Computed values

Within DFT (r2SCAN), C16H10CdN4O4S2 in P-1 is found to have a r²SCAN bandgap excluding SOC of 2.99 eV.
Ga₃PtMg in I4mm was studied in DFT (r2SCAN), where its elastic constant C11 equals 106 GPa, its elastic constant C12 equals 84.1 GPa, its elastic constant C13 equals 56.3 GPa, its elastic constant C33 equals 203 GPa, its elastic constant C44 equals 25.2 GPa and its elastic constant C66 equals 34.7 GPa.
PbSrNa₂F₆ in R3 was studied in r2SCAN shifted to the HSE06 gap, where its static refractive index n(0) equals 1.54, its ε_inf equals 2.38, its index of refraction at 589 nm equals 1.56, its double refraction at long wavelengths equals 0.004, its Δn(589 nm) equals 0.004 and its Abbe no. equals 46.
Within DFT (r2SCAN), Zn₅Rh₂Sr in Immm is found to have a V/N of 18.6 A^3/atom.